Simulation summary

[BEEF-vdW] tetragonal TaMo3 (No. 129), point defect Ti_Ta, 1-in-8 replacement (remark: doubtful: it includes the strain energy of another functional's geometry): substitution energy E_sub = -0.09 eV
[HSE06] tetragonal ordered AgGa0.5Al0.5O2 (No. 82), point defect Zn_Ga, 1-in-4 replacement (remark: doubtful: it includes the strain energy of another functional's geometry): substitution energy E_sub = 3.47 eV
[PET-OMAD-S (machine-learned potential)] rhombohedral MgY3O (No. 166), point defect Ca_Mg, 1-in-7 replacement: substitution energy E_sub = 1.32 eV
[PBEsol] tetragonal Ti3Mn2 (No. 123), point defect Re_Mn (site 1 of 2), 1-in-16 replacement: substitution energy E_sub = -0.07 eV